Computed values

crystal, space group, case, functional, remark, formation energy [eV]
Cd6S2SeTe3, "P3m1, trigonal", "neutral tellurium-on-sulfur antisite defect (Te_S) (site 2 of 2), 36-site supercell, all Δμ = 0 relative to the elemental phases", HSE, -, 0.2
Fr2AgInCl6, Fm-3m, "neutral Fr vacancy, 40-atom cell, from the pure elements", r²SCAN+D4, -, 5.5
In6Al2N5P3, "Cm, monoclinic", "neutral nitrogen self-interstitial (N_i), 32-site supercell, all Δμ = 0 relative to the elemental phases", LDA, doubtful: it includes the strain energy of another functional's geometry, 1.8
Al7P3As3Sb, "Imm2, orthorhombic", "neutral aluminum vacancy (V_Al) (site 3 of 7), 28-site supercell, all Δμ = 0 relative to the elemental phases", r²SCAN, "doubtful: the cell, or its vacuum, may be too small for this result", 4.0
La2MnAuN, "P4/mmm, tetragonal", "neutral nitrogen vacancy (V_N), 30-site supercell, all Δμ = 0 relative to the elemental phases", r²SCAN+rVV10, -, 3.6
CaPd4Ga2Al, R-3m, "neutral Pd vacancy (14-fold site), 32-atom cell, from the pure elements", r²SCAN-L, doubtful: it includes the strain energy of another functional's geometry, 1.5
ordered In0.125Al0.875As0.875Sb0.125, "Cm, monoclinic", "neutral arsenic vacancy (V_As) (site 7 of 7), 48-site supercell, all Δμ = 0 relative to the elemental phases", SCAN, doubtful: it includes the strain energy of another functional's geometry, 4.5
AgCu4AuSn2, "Amm2, orthorhombic", "neutral tin-on-copper antisite defect (Sn_Cu) (site 1 of 2), 32-site supercell, all Δμ = 0 relative to the elemental phases", r²SCAN+SOC, doubtful: it includes the strain energy of another functional's geometry, 1.5
Hf3Pt2NiAl3, P31m, "neutral Pt-on-Hf antisite, 27-atom cell, from the pure elements", r²SCAN-L, doubtful: it includes the strain energy of another functional's geometry, 1.0
FeRhNi6, P4/mmm, "neutral Rh-on-Fe antisite, 32-atom cell, from the pure elements", r²SCAN, -, 0.4
HfRu2FeC, "P4/mmm, tetragonal", "neutral ruthenium vacancy (V_Ru), 30-site supercell, all Δμ = 0 relative to the elemental phases", SevenNet-l3i5 (machine-learned potential), -, 1.9
Al2S2Se, "I41md, tetragonal", "neutral sulfur-on-selenium antisite defect (S_Se), 40-site supercell, all Δμ = 0 relative to the elemental phases", rMS-RPBEl, doubtful: it includes the strain energy of another functional's geometry, -0.3
Ca2MgPAs, "Cmc21, orthorhombic", "neutral arsenic vacancy (V_As), 30-site supercell, all Δμ = 0 relative to the elemental phases", MACE-MPA-0 (machine-learned potential), -, 3.4
CaPb3Zr4O12, "P1, triclinic", "neutral zirconium vacancy (V_Zr) (site 2 of 4), 40-site supercell, all Δμ = 0 relative to the elemental phases", HSE, -, 13.7
VMo3Ga2C2, "P3m1, trigonal", "neutral molybdenum vacancy (Vac_Mo) (site 2 of 3), 32-site supercell, all Δμ = 0 relative to the elemental phases", SCAN, doubtful: it includes the strain energy of another functional's geometry, 1.1
NbMoS2Se2, "P-1, triclinic", "neutral selenium-on-sulfur antisite defect (Se_S) (next to 2 Mo and 1 Nb), 24-site supercell, all Δμ = 0 relative to the elemental phases", HSE, doubtful: it includes the strain energy of another functional's geometry, 0.3
Sc8InS4, "I4/m, tetragonal", "neutral scandium vacancy (V_Sc) (site 1 of 2), 26-site supercell, all Δμ = 0 relative to the elemental phases", r²SCAN, -, 1.9
Ti2TaW2N5, "P3m1, trigonal", "neutral tungsten vacancy (V_W) (site 2 of 2), 40-site supercell, all Δμ = 0 relative to the elemental phases", r²SCAN, -, 0.0
TaNb2WS8, "R3m, rhombohedral", "neutral sulfur vacancy (V_S) (site 6 of 8), 36-site supercell, all Δμ = 0 relative to the elemental phases", r²SCAN+SOC, doubtful: it includes the strain energy of another functional's geometry, 2.3
Mg3Y3Ir2Zn, "P31m, trigonal", "neutral yttrium vacancy (V_Y), 27-site supercell, all Δμ = 0 relative to the elemental phases", HSE, doubtful: it includes the strain energy of another functional's geometry, 1.6
VMo2CrN4, "P3m1, trigonal", "neutral vanadium-on-molybdenum antisite defect (site 1 of 2), 32-site supercell, all Δμ = 0 relative to the elemental phases", MACE-MPA-0 (machine-learned potential), -, -1.0
ordered Ta0.5Nb0.5Mo3, "P4/mmm, tetragonal", "neutral niobium-on-molybdenum antisite defect (Nb_Mo) (site 3 of 3), 32-site supercell, all Δμ = 0 relative to the elemental phases", mBEEF, doubtful: it includes the strain energy of another functional's geometry, 0.0
Y3RhPd2In2Sn, "Cm, monoclinic", "neutral tin-on-indium antisite defect (Sn_In), 27-site supercell, all Δμ = 0 relative to the elemental phases", r²SCAN, -, -0.4
BaRhBiO6, P312, "neutral Rh interstitial, 27-atom cell, from the pure elements", MACE-MPA-0 (machine-learned potential), -, -2.6
La2CoPdC, "P4/mmm, tetragonal", "neutral lanthanum vacancy (V_La), 30-site supercell, all Δμ = 0 relative to the elemental phases", SOGGA, doubtful: it includes the strain energy of another functional's geometry, 3.3
Ti3Mo2Co, "P4/mmm, tetragonal", "neutral titanium vacancy (V_Ti) (14-fold site), 24-site supercell, all Δμ = 0 relative to the elemental phases", PET-OMat-S (machine-learned potential), -, 3.2
Zr4Co7Ge6, "Im-3m, cubic", "neutral cobalt vacancy (V_Co) (4-fold site), 34-site supercell, all Δμ = 0 relative to the elemental phases", MS0, doubtful: it includes the strain energy of another functional's geometry, 1.8
V3Mo5N8, "P2/m, monoclinic", "neutral nitrogen vacancy (Vac_N) (site 3 of 4), 32-site supercell, all Δμ = 0 relative to the elemental phases", r²SCAN, -, 2.7
La3Te2S, "P-3m1, trigonal", "neutral lanthanum self-interstitial (La_i), 24-site supercell, all Δμ = 0 relative to the elemental phases", rev-vdW-DF2, doubtful: it includes the strain energy of another functional's geometry, 3.5
La2IrIn8, P4/mmm, "neutral In-on-La antisite, 33-atom cell, from the pure elements", HSE, doubtful: it includes the strain energy of another functional's geometry, 3.2
Sc5Rh6Ga, "Immm, orthorhombic", "neutral scandium vacancy (V_Sc) (site 3 of 3), 24-site supercell, all Δμ = 0 relative to the elemental phases", TPSS, doubtful: it includes the strain energy of another functional's geometry, 3.6
Pt4Pd5Ge4, "P-1, triclinic", "neutral platinum vacancy (V_Pt), 26-site supercell, all Δμ = 0 relative to the elemental phases", LDA, doubtful: it includes the strain energy of another functional's geometry, 1.1